Compound  Symmetry  Theory  Result
Ba2CuAsO  #11  r2SCAN+rVV10  elastic constant (C11) 85.0 GPa; elastic constant (C12) 33.3 GPa; elastic constant (C13) 38.0 GPa; elastic constant (C22) 126 GPa; elastic constant (C23) 36.6 GPa; elastic constant (C33) 89.3 GPa
HfNbIr6  P4/mmm  r²SCAN  elastic constant (C11) 610 GPa; elastic constant (C12) 121 GPa; elastic constant (C13) 225 GPa; elastic constant (C33) 514 GPa; elastic constant (C44) 249 GPa; elastic constant (C66) 144 GPa
BaTiO3  #11  r²SCAN  elastic constant (C11) 86.0 GPa; elastic constant (C12) 19.3 GPa; elastic constant (C13) 38.6 GPa; elastic constant (C22) 162 GPa; elastic constant (C23) 32.1 GPa; elastic constant (C33) 85.6 GPa
Y2(SO4)3  #15  r²SCAN  elastic constant (C11) 157 GPa; elastic constant (C12) 45.5 GPa; elastic constant (C13) 30.0 GPa; elastic constant (C22) 153 GPa; elastic constant (C23) 48.1 GPa; elastic constant (C33) 102 GPa
Y6RuRh5  Cmmm  r²SCAN  elastic constant (C44) 39.2 GPa; elastic constant (C55) 39.2 GPa; elastic constant (C66) 51.5 GPa
Cr3FeAl2  P4mm  r²SCAN  elastic constant (C11) 226 GPa; elastic constant (C12) 83.3 GPa; elastic constant (C13) 72.9 GPa; elastic constant (C33) 197 GPa; elastic constant (C44) 128 GPa; elastic constant (C66) 127 GPa
V6PtIn  #200  r²SCAN  elastic constant (C11) 308 GPa; elastic constant (C12) 74.3 GPa; elastic constant (C44) 67.0 GPa
EuPd2P2  #139  r²SCAN  elastic constant (C11) 185 GPa; elastic constant (C12) 64.2 GPa; elastic constant (C13) 98.7 GPa; elastic constant (C33) 207 GPa; elastic constant (C44) 66.5 GPa; elastic constant (C66) 39.1 GPa